compound  symmetry  system  theory  result
monoclinic Rb$_2$HfF$_4$Cl$_2$  C2/m, no. 12  -  DFT-PBEsol  lowest q = 0 optical phonon frequency ν$_{opt}$ (minus sign if imaginary) 32.70 cm^-1; ε$_∞$ (isotropic average) 2.419; long-wavelength index of refraction (isotropic average) 1.555
HOF  P212121  at 4 GPa  r2SCAN+D3(BJ)  lowest q = 0 optical phonon frequency ν$_{opt}$ (minus sign if imaginary) 108.5 cm^-1
Sn3PbSi  R3m  -  DFT (r2SCAN)  lowest q = 0 optical phonon frequency ν$_{opt}$ (minus sign if imaginary) 22.10 cm^-1
tetragonal RuRh$_2$Zn  P4/mmm, no. 123  -  MACE-MPA-0 (machine-learned potential)  lowest q = 0 optical phonon frequency ν$_{opt}$ (minus sign if imaginary) 118.5 cm^-1
cubic TaRuAs  F$\bar{4}$3m, no. 216  -  DFT (LDA)  lowest q = 0 optical phonon frequency ν$_{opt}$ (minus sign if imaginary) 183.8 cm^-1; optical birefringence (extraordinary minus ordinary) 0.000
tetragonal Ti$_3$Mo$_2$Pt  P4/mmm, no. 123  pressurized to 4 GPa  hybrid DFT (HSE06)  lowest q = 0 optical phonon frequency ν$_{opt}$ (minus sign if imaginary) 60.48 cm^-1
hexagonal CsKPdSi$_2$  P$\bar{6}$m2, no. 187  -  rev-vdW-DF2  lowest q = 0 optical phonon frequency ν$_{opt}$ (minus sign if imaginary) 16.44 cm^-1
tetragonal Ba$_2$GeO$_4$  I4/mmm, no. 139  +2% axial strain along [001] at fixed cross-section  DFT-PBEsol  lowest q = 0 optical phonon frequency ν$_{opt}$ (minus sign if imaginary) 98.35 cm^-1
trigonal ordered BeCd$_{0.5}$Zn$_{0.5}$Te$_2$  P3m1, no. 156  -  hybrid DFT (HSE06)  lowest q = 0 optical phonon frequency ν$_{opt}$ (minus sign if imaginary) 30.30 cm^-1
monoclinic Ca$_2$PbBr$_6$  C2/m, no. 12  (001) in-plane biaxial strain of -1.2%  HSE06+D3(BJ)  lowest q = 0 optical phonon frequency ν$_{opt}$ (minus sign if imaginary) 14.50 cm^-1
hexagonal YPd$_2$Al  P6$_3$/mmc, no. 194  +3.38% shear deformation between [11$\bar{2}$0] and [1$\bar{1}$00]  PET-OMAD-S (machine-learned potential)  lowest q = 0 optical phonon frequency ν$_{opt}$ (minus sign if imaginary) 77.20 cm^-1
orthorhombic In$_2$Ga$_3$BSb$_6$  Pmm2, no. 25  -  PET-MAD-S 1.6 (machine-learned potential)  lowest q = 0 optical phonon frequency ν$_{opt}$ (minus sign if imaginary) 32.22 cm^-1
InAl2NAs2  I-4m2  +2% biaxial strain in the (001) plane  DFT-PBEsol  lowest q = 0 optical phonon frequency ν$_{opt}$ (minus sign if imaginary) 56.01 cm^-1
Hf2TiSe3S3  P1  -  rVV10  lowest q = 0 optical phonon frequency ν$_{opt}$ (minus sign if imaginary) 52.20 cm^-1
monoclinic SrOBr  C2/m, no. 12  pressurized to 1.5 GPa  r2SCAN+D3(BJ)  lowest q = 0 optical phonon frequency ν$_{opt}$ (minus sign if imaginary) 71.66 cm^-1
monoclinic BaGeP$_2$S$_8$  C2/m, no. 12  -  DFT (r2SCAN)  lowest q = 0 optical phonon frequency ν$_{opt}$ (minus sign if imaginary) -42.71 cm^-1
cubic CdLa$_3$O  Pm$\bar{3}$m, no. 221  +2% axial strain in the [110] direction  DFT (r2SCAN)  lowest q = 0 optical phonon frequency ν$_{opt}$ (minus sign if imaginary) 62.47 cm^-1
tetragonal ordered Ge$_{0.25}$Si$_{0.75}$  I$\bar{4}$2d, no. 122  -  GFN1-xTB (tight binding)  lowest q = 0 optical phonon frequency ν$_{opt}$ (minus sign if imaginary) 94.21 cm^-1
HfFe5  F-43m  at 5 GPa  CHGNet 0.3.0 (machine-learned potential)  lowest q = 0 optical phonon frequency ν$_{opt}$ (minus sign if imaginary) 70.96 cm^-1
cubic K$_3$OI  Pm$\bar{3}$m, no. 221  -  DFT (r2SCAN)  lowest q = 0 optical phonon frequency ν$_{opt}$ (minus sign if imaginary) 72.77 cm^-1
tetragonal ZrCu$_2$Pb$_2$  I4/mmm, no. 139  constrained to the ZrCu$_2$Ge$_2$ lattice  MACE-MPA-0 (machine-learned potential)  lowest q = 0 optical phonon frequency ν$_{opt}$ (minus sign if imaginary) -58.81 cm^-1
trigonal Ga$_3$AlN$_3$As  P3m1, no. 156  +1.2% shear deformation between [1$\bar{1}$00] and [11$\bar{2}$0]  DFT-PBEsol  lowest q = 0 optical phonon frequency ν$_{opt}$ (minus sign if imaginary) 48.93 cm^-1
hexagonal V$_4$AuCuC$_2$  P$\bar{6}$m2, no. 187  -  DFT-PBEsol  lowest q = 0 optical phonon frequency ν$_{opt}$ (minus sign if imaginary) 70.90 cm^-1; ab-plane electron-phonon resistivity at room temperature 29.22 micro-ohm cm; c-axis ρ$_e$-ph at room temperature 22.37 micro-ohm cm; total EPC strength λ 0.444; electron mean free path λ (300 K) 4.552 nm
tetragonal YGaO$_2$Te  P4mm, no. 99  -  DFT-PBEsol  lowest q = 0 optical phonon frequency ν$_{opt}$ (minus sign if imaginary) 91.16 cm^-1